| Compound | Space group | Method | Result |
|---|---|---|---|
| Cs2ZnTeS | P2_1/m, no. 11 | r2SCAN+rVV10 | effective mass of electrons 0.30 m_e |
| intermetallic TiTaPdAu | P4mm, no. 99 | r2SCAN | Ti 3d orbital occupancy per atom 2.9; centroid of the occupied Ti 3d PDOS (EF = 0) -1.97 eV; Ta 5d orbital occupancy per atom 3.9; centroid of the occupied Ta 5d PDOS (EF = 0) -2.45 eV; Pd 4d orbital occupancy per atom 9.2; centroid of the occupied Pd 4d PDOS (EF = 0) -3.82 eV |